Simulation summary

CH₂CCHCCH(ads) → CH₂CCH(ads) + CHC(ads) on Mo(111) by optB88-vdW//rev-vdW-DF2 (remark: not checked against measurements) => energy of reaction with all species adsorbed separately -0.88 eV
splitting of surface-bound SiH₂N(CH₃)₂ into surface-bound SiHN(CH₃)₂ and one hydrogen adatom on the nickel/silicon-terminated (010) face of NiSi (b the shortest axis, c the longest) by r²SCAN+rVV10//rev-vdW-DF2 (remark: not checked against measurements) => energy of reaction with all species adsorbed separately -0.53 eV
splitting of chemisorbed Ta(CH₃)₂Cl into adsorbed Ta(CH₃)₂ and a chlorine adatom on Si-terminated TaSi₂(101̄2) by r²SCAN+rVV10//rev-vdW-DF2 (remark: this method puts whole depositions too far uphill; the surface itself rearranges) => energy of reaction with all species adsorbed separately 0.25 eV
a-Al₂O₃ slab with 7.2 surface OH per nm², reaction [C6H6N]* + MoOCl4 → Cl* + [C6H6N]MoOCl3 at a full inhibitor layer of aniline (bound by aniline + OH* → C6H6N* + H2O; 4.5 per nm²), less one molecule per cell,, 1.11 nm² supercell by rev-vdW-DF2//r²SCAN+rVV10 (remark: not checked against measurements; one patch of a glass that a learned potential made; the slab has a lower form) => reaction energy from the separated reactants to the separated products -0.41 eV
reaction RuH* → Ru* + H* on Ru/Si-terminated CsCl-type RuSi(110) by RPBE//rev-vdW-DF2 (remark: this method puts whole depositions too far uphill) => energy of reaction with all species adsorbed separately 0.23 eV
amorphous HfO2 with 6.7 OH per nm², reaction [C4H10N]* + HfCp(NMe2)3 → NMe2* + [C4H10N]Hf(C5H5)(NMe2)2 (HfCp(NMe2)3 = (cyclopentadienyl)tris(dimethylamido)hafnium) at a full inhibitor layer of butylamine (bound by BuNH2 + OH* → C4H10N* + H2O; 4.2 per nm²), less one molecule per cell,, 1.19 nm² cell by optB88-vdW//r²SCAN+rVV10 (remark: not checked against measurements; one patch of a glass that a learned potential made) => reaction energy from the separated reactants to the separated products 0.33 eV
a-SiO₂ slab with 4.1 surface OH per nm², reaction O-H* + butanal → O-(butanal·H)*, 1.45 nm² supercell by rev-vdW-DF2//r²SCAN+rVV10 (remark: not checked against measurements; one patch of a glass that a learned potential made; the slab has a lower form) => reaction energy from the separated reactants to the adsorbed products -0.68 eV
*CH₂C + *O → *CHC + *OH on Co(0001) by rev-vdW-DF2 (remark: not checked against measurements) => energy of reaction with all species adsorbed separately 0.10 eV